We ran DFT (r2SCAN) on Sc3AlO (Pm-3m) and found that its Poisson's ratio from the Hill-averaged bulk and shear moduli is 0.239, its longitudinal sound velocity v<sub>l</sub> (polycrystalline) is 7.559 km/s, its isotropic aggregate V<sub>S</sub> is 4.424 km/s and its Debye temperature (elastic) is 570.1 K. When Mg<sub>6</sub>GeO<sub>8</sub> (No. 225) is calculated with DFT (PBEsol), the Poisson's ratio from the Hill-averaged bulk and shear moduli is 0.204, the longitudinal sound velocity v<sub>l</sub> (polycrystalline) is 8.535 km/s, the isotropic aggregate V<sub>S</sub> is 5.202 km/s and the Debye temperature (elastic) is 796.6 K. We ran DFT (PBEsol) on NbV3C4 (Pm-3m) and found that its Poisson's ratio from the Hill-averaged bulk and shear moduli is 0.216, its longitudinal sound velocity v<sub>l</sub> (polycrystalline) is 9.763 km/s, its isotropic aggregate V<sub>S</sub> is 5.875 km/s and its Debye temperature (elastic) is 916.5 K. When RbNaTa2O6 (Fm-3m) is calculated with DFT (PBEsol), the Poisson's ratio from the Hill-averaged bulk and shear moduli is 0.245, the longitudinal sound velocity v<sub>l</sub> (polycrystalline) is 7.084 km/s, the isotropic aggregate V<sub>S</sub> is 4.117 km/s and the Debye temperature (elastic) is 582.8 K. We ran PET-OMAD-S (machine-learned potential) on Cd<sub>4</sub>RhSc (No. 216) and found that its Poisson's ratio from the Hill-averaged bulk and shear moduli is 0.301, its longitudinal sound velocity v<sub>l</sub> (polycrystalline) is 4.455 km/s, its isotropic aggregate V<sub>S</sub> is 2.378 km/s and its Debye temperature (elastic) is 297.5 K. When WMn<sub>3</sub>B<sub>8</sub> (No. 69) is calculated with DFT (PBEsol), the Poisson's ratio from the Hill-averaged bulk and shear moduli is 0.253, the longitudinal sound velocity v<sub>l</sub> (polycrystalline) is 8.088 km/s, the isotropic aggregate V<sub>S</sub> is 4.648 km/s and the Debye temperature (elastic) is 775.0 K. We ran SOGGA on Mg7Ga (Fm-3m) and found that its Poisson's ratio from the Hill-averaged bulk and shear moduli is 0.276, its longitudinal sound velocity v<sub>l</sub> (polycrystalline) is 5.469 km/s, its isotropic aggregate V<sub>S</sub> is 3.044 km/s and its Debye temperature (elastic) is 363.4 K. When W<sub>5</sub>Nb<sub>3</sub> (No. 229) is calculated with DFT (PBEsol), the Poisson's ratio from the Hill-averaged bulk and shear moduli is 0.317, the longitudinal sound velocity v<sub>l</sub> (polycrystalline) is 5.236 km/s, the isotropic aggregate V<sub>S</sub> is 2.708 km/s and the Debye temperature (elastic) is 356.3 K. When MgCd3O4 (P-43m) is calculated with DFT (r2SCAN), the Poisson's ratio from the Hill-averaged bulk and shear moduli is 0.405, the longitudinal sound velocity v<sub>l</sub> (polycrystalline) is 4.950 km/s, the isotropic aggregate V<sub>S</sub> is 1.979 km/s and the Debye temperature (elastic) is 269.5 K. We ran DFT (PBEsol) on PdCoFe<sub>2</sub> (No. 65) and found that its Poisson's ratio from the Hill-averaged bulk and shear moduli is 0.323, its longitudinal sound velocity v<sub>l</sub> (polycrystalline) is 5.747 km/s, its isotropic aggregate V<sub>S</sub> is 2.936 km/s and its Debye temperature (elastic) is 426.7 K. When SnZnZrAl (No. 47) is calculated with DFT (PBEsol), the Poisson's ratio from the Hill-averaged bulk and shear moduli is 0.294, the longitudinal sound velocity v<sub>l</sub> (polycrystalline) is 4.851 km/s, the isotropic aggregate V<sub>S</sub> is 2.619 km/s and the Debye temperature (elastic) is 330.4 K. When TiAgCu2 (Fm-3m) is calculated with DFT (PBEsol), the Poisson's ratio from the Hill-averaged bulk and shear moduli is 0.361.